Simulation summary

With r2SCAN+rVV10, we obtain for monoclinic K₂PaPuSe₄ (space group P2/m, #10) a number of electrons in occupied 5f states per Pu atom of 5.5, a DOS-weighted average of E − E_F over occupied Pu 5f states of -0.91 eV, a number of electrons in occupied 4p states per Se atom of 4.7 and a DOS-weighted average of E − E_F over occupied Se 4p states of -3.67 eV.
With r2SCAN meta-GGA, we obtain for monoclinic IrSn₃Ge (space group C2/m, #12) a number of electrons in occupied 5d states per Ir atom of 8.1, a DOS-weighted average of E − E_F over occupied Ir 5d states of -3.39 eV, a number of electrons in occupied 5s states per Sn atom of 1.5, a DOS-weighted average of E − E_F over occupied Sn 5s states of -7.16 eV, a number of electrons in occupied 5p states per Sn atom of 2.4 and a DOS-weighted average of E − E_F over occupied Sn 5p states of -3.69 eV.
With r2SCAN+rVV10, we obtain for hexagonal Cs₄Rb₂BiSb (space group P-6m2, #187) a number of electrons in occupied 6p states per Bi atom of 4.7, a Bi 6p-band center vs. VBM (occupied states) of -0.39 eV, a number of electrons in occupied 5s states per Sb atom of 1.8, a Sb 5s-band center vs. VBM (occupied states) of -7.25 eV, a number of electrons in occupied 5p states per Sb atom of 4.7 and a Sb 5p-band center vs. VBM (occupied states) of -0.43 eV.
Calculations on tetragonal Cu₈Sb (space group I4/mmm, #139) with r2SCAN meta-GGA yield a number of electrons in occupied 3d states per Cu atom of 9.8, a DOS-weighted average of E − E_F over occupied Cu 3d states of -3.16 eV, a number of electrons in occupied 5s states per Sb atom of 1.7, a DOS-weighted average of E − E_F over occupied Sb 5s states of -10.18 eV, a number of electrons in occupied 5p states per Sb atom of 3.9 and a DOS-weighted average of E − E_F over occupied Sb 5p states of -4.77 eV.
Calculations on hexagonal Zr₄AlSnC₂ (space group P-6m2, #187) with r2SCAN meta-GGA yield a number of electrons in occupied 5p states per Sn atom of 2.8, a DOS-weighted average of E − E_F over occupied Sn 5p states of -3.01 eV, a number of electrons in occupied 2p states per C atom of 3.3 and a DOS-weighted average of E − E_F over occupied C 2p states of -3.29 eV.
Calculations on orthorhombic CeU₂S₅ (space group Pna2₁, #33) with r2SCAN meta-GGA yield a number of electrons in occupied 5d states per Ce atom of 1.7, a number of electrons in occupied 4f states per Ce atom of 1.2, a Ce 4f-band center vs. VBM (occupied states) of -0.50 eV, a number of electrons in occupied 6d states per U atom of 2.2, a number of electrons in occupied 5f states per U atom of 3.0 and a U 5f-band center vs. VBM (occupied states) of -0.76 eV.
With r2SCAN meta-GGA, we obtain for Ba3Ni3Ga8 (space group Immm) a number of electrons in occupied 5p states per Ba atom of 5.9, a DOS-weighted average of E − E_F over occupied Ba 5p states of -13.57 eV, a number of electrons in occupied 3d states per Ni atom of 9.0, a DOS-weighted average of E − E_F over occupied Ni 3d states of -1.60 eV, a number of electrons in occupied 4s states per Ga atom of 1.2 and a DOS-weighted average of E − E_F over occupied Ga 4s states of -6.26 eV.
With r2SCAN meta-GGA, we obtain for orthorhombic Mg₆Rh₅Pd (space group Cmmm, #65) a number of electrons in occupied 4d states per Rh atom of 8.9, a DOS-weighted average of E − E_F over occupied Rh 4d states of -1.72 eV, a number of electrons in occupied 4d states per Pd atom of 9.6 and a DOS-weighted average of E − E_F over occupied Pd 4d states of -3.01 eV.